First-principles data

tetragonal tantalum (Ta) in P4₂/mnm, Ruᵢ
functional: r2SCAN
magnetic moment of Ru: 0.0 μB
relaxation volume: 17.6 Å³
shortest Ru-Ta distance: 2.40 Å

Cu in Fm-3m, solute Ru on the (111) surface, unreconstructed, with the A step (close-packed, with a square microfacet), on the vicinal (557) surface with terraces 12.4 Å wide, one Ru per 7.6 Å of step, with Ru in place of a top-layer Cu atom in the terrace's middle
functional: PBEsol
magnetic moment of Ru: 0.0 μB

hexagonal tantalum aluminum carbide Ta₂AlC in P6₃/mmc, Ru diffusion via vacancies, substitutional on the Al site, paired with V_Al
functional: r2SCAN
magnetic moment of Ru (at the transition state): 0.0 μB
relaxation volume (at the transition state): 0.1 Å³
shortest Ru-Al distance (at the transition state): 2.52 Å
shortest Ru-Ta distance (at the transition state): 2.53 Å

hexagonal vanadium aluminum carbide (V₂AlC) in P6₃/mmc, Ru_Al
functional: r2SCAN
magnetic moment of Ru: 0.0 μB
relaxation volume: 0.4 Å³
shortest Ru-V distance: 2.73 Å
shortest Ru-Al distance: 2.79 Å